r2SCAN predicts that Sc2InO (Cmcm) has an interband ε2 (3 eV) of 13 and an interband ε2 (5 eV) of 6.1.
r2SCAN gives PdPt6In (P4/mmm) an interband ε2 (0.5 eV) of 117, an interband ε2 (0.75 eV) of 70, an interband ε2 (1 eV) of 45, an interband ε2 (1.25 eV) of 36, an interband ε2 (1.5 eV) of 30 and an interband ε2 (2 eV) of 20.